First-principles data

crystal, space group, theory, mean distance from Ba to its 10 nearest neighbours [Å]
ordered Ba₁.₅Sr₀.₅RhH₅, "Pmm2, orthorhombic", HSE, 2.836